Simulation summary

HfTiO4 [Pc], (010) surface, 5.3 Å film
functional: DFT-PBEsol
electron affinity: 4.21 eV

(100) monoclinic In2S2Se surface [C2, No. 5], 9.9 Å thick film
functional: PBEsol+D3(BJ)
electron affinity: 5.02 eV

(11-20) rhombohedral BAlAsBi surface [R3m, No. 160], 5.9 Å thick film
functional: HSE06@PBE
remark: doubtful: the step to a band edge, which was taken from another method's bands, may not hold here
electron affinity: 4.38 eV

(100) tetragonal Ga2Te5 surface [I4/m, No. 87], 11.8 Å thick film
functional: DFT (LDA)
electron affinity: 4.68 eV

monoclinic SnGeBi4Te8 [C2/m, No. 12], freestanding sheet, layer number N = 1
functional: vdW-DF-C09
electron affinity: 4.33 eV

layered hexagonal AlN [P63/mmc], (11-20) surface, 9.9 Å film
functional: DFT-HSE06
electron affinity: 2.34 eV
experimental value: AlN (wurtzite, P63mc): electron affinity 1.9 eV (298 K)

(100) beta-GaAlO3 surface, 5.9 Å thick film
functional: DFT-PBE
electron affinity: 3.88 eV

(100) orthorhombic MgZnO2 surface [Pmn21, No. 31], 8.3 Å thick film
functional: PBE0@PBE
electron affinity: 3.02 eV